## rhombohedral SrSc2Ni9 (space group R-3m)
r2SCAN meta-GGA results
compression modulus: 143 GPa

## monoclinic SrGe(AsO4)2 (space group C2/m)
r2SCAN + spin-orbit coupling results
valence-band spin splitting: 0.00 meV
linear spin-splitting coefficient for holes: 0.00 eV Å
spin-splitting energy ΔE (CB): 0.00 meV
conduction-band spin-splitting coefficient α: 0.00 eV Å

## Ra2TaMoO6 (space group Fm-3m)
r2SCAN+U results
nearest-neighbour Ta–O distance: 2.01 Å
nearest-neighbour Mo–O distance: 2.16 Å
nearest-neighbour Ra–O distance: 2.94 Å

## YNiCu2Zn (space group Imm2)
r2SCAN meta-GGA results
average Bader volume of Y: 15.2 Å3
average Bader volume of Ni: 16.5 Å3
average Bader volume of Cu: 15.9 Å3
average Bader volume of Zn: 14.9 Å3

## orthorhombic BaSb2Te4 (space group Fdd2)
r2SCAN+rVV10 shifted to the HSE06 gap results
refractive index n (λ → ∞): 3.58
high-frequency dielectric constant: 12.8
real part of the complex refractive index at 589 nm: 4.67
double refraction at long wavelengths: 0.572
birefringence at a wavelength of 589 nm: 0.772
direct absorption edge (α = 1 μm⁻¹): 1.62 eV

## Y3IrPt2Sn3 (space group P-62m)
r2SCAN meta-GGA results
reflectance at 450 nm: 44 %
reflectance at 550 nm: 47 %
reflectance at 633 nm: 48 %
reflectance at 650 nm: 48 %

## LaNi5Sn2 (space group Immm)
r2SCAN meta-GGA results
average Bader volume of La: 21.1 Å3
average Bader volume of Ni: 14.1 Å3
average Bader volume of Sn: 20.6 Å3

## tetragonal Sc3Ga2Al (space group P4/mmm)
r2SCAN meta-GGA results
nearest-neighbour Sc–Ga distance: 2.88 Å
nearest-neighbour Sc–Al distance: 2.92 Å

## rhombohedral BaGa2O(BO3)2 (space group R32)
r2SCAN meta-GGA results
nearest-neighbour B–O distance: 1.37 Å
nearest-neighbour Ga–O distance: 1.74 Å
nearest-neighbour Ba–O distance: 2.70 Å

## tetragonal BaCu2Ga2 (space group I4/mmm)
r2SCAN meta-GGA results
reflectance at 450 nm: 52 %
reflectance at 550 nm: 57 %
reflectance at 633 nm: 64 %
reflectance at 650 nm: 65 %

## cubic ErTl (space group Pm-3m)
r2SCAN meta-GGA results
compression modulus: 64 GPa

## Pd2InGe (space group P21/m)
r2SCAN meta-GGA results
density of states at the Fermi level: 0.40 per eV per atom

## rhombohedral Li4PmTm3Se8 (space group R-3m)
r2SCAN shifted to the HSE06 gap results
n(E ⊥ c) at 589 nm: 2.70
real part of the refractive index for E ∥ c at 589 nm: 2.54

## orthorhombic BaYAgSe3 (space group Cmcm)
r2SCAN+rVV10 results
DOS-weighted average of E − E_VBM over occupied Se 4p states: -2.25 eV

## orthorhombic WMnCoIr (space group Pmmm), Ir-193 Moessbauer spectrometry
r2SCAN meta-GGA results
δ(Ir) relative to metallic Ir: 1.41 mm/s

## tetragonal Cu3Te2 (space group P4mm)
r2SCAN meta-GGA results
lightness (L*): 65
CIELAB a*: -12
CIELAB yellow-blue coordinate b*: -9
C* value in CIELAB color space: 15

## tetragonal YFeRuP2 (space group I-4m2)
r2SCAN meta-GGA results
reflectance at 450 nm: 42 %
reflectance at 550 nm: 45 %
reflectance at 633 nm: 45 %
reflectance at 650 nm: 46 %

## rhombohedral Sc4NiRh2Pd (space group R-3m)
r2SCAN meta-GGA results
wavelength of the dip in reflectivity: 460 nm
reflectance R(λ_dip): 30 %

## cubic Ti3Zn (space group Pm-3n)
r2SCAN meta-GGA results
mean atoms-in-molecules (AIM) charge on Ti: 0.57 e
mean atoms-in-molecules (AIM) charge on Zn: -1.71 e

## SrMg2RhZn (space group P4/mmm)
r2SCAN meta-GGA results
wavelength of the dip in reflectivity: 420 nm
reflectance R(λ_dip): 38 %

## triclinic MgC20N2F28 (space group P-1)
r2SCAN+rVV10 results
calculated direct band gap: 4.02 eV

## Ag3Zn6Ga2 (space group C2/m)
r2SCAN meta-GGA results
nearest-neighbour Zn–Ga distance: 2.50 Å
nearest-neighbour Ag–Zn distance: 2.63 Å
shortest Zn–Zn distance: 2.67 Å

## monoclinic Sr3Pd2Zn4 (space group C2/m)
r2SCAN meta-GGA results
partial DOS of Sr 4d states at E_F per eV and Sr atom: 0.56
partial DOS of Pd 4d states at E_F per eV and Pd atom: 0.13
partial DOS of Zn 3d states at E_F per eV and Zn atom: 0.006

## rhombohedral Sr2LaF7 (space group R3m)
r2SCAN meta-GGA results
volume per atom: 15.2 Å³ per atom